* diffusion of the interstitial H along the coincidence interface of tetragonal MoSi2(110) with Ta-terminated WC-type TaN(0001), matched at 4:9 surface cells, rotated by 0.1°, TaN strained by 2.8% and 2.5%: DFT (r2SCAN) (remark: this method missed its lab check; an idealized interface) migration barrier along [-111] 0.77 eV, in-plane diffusion barrier normal to [-111] 0.77 eV, lowest activation energy for migration along the boundary minus that in the bulk 0.41 eV, migration barrier in the easiest direction minus the bulk's, plus the segregation energy -0.70 eV
* Al1 C1 Ti2 (space group P63/mmc, No. 194), Cr_{i} diffusion: RPBE on r2SCAN geometries (remark: not checked against measurements) activation energy for migration within the (001) plane 0.23 eV, upper-bound activation energy for migration in three dimensions 4.60 eV, formation energy of the highest transition state for Cr migration, referenced to bulk Cr 2.33 eV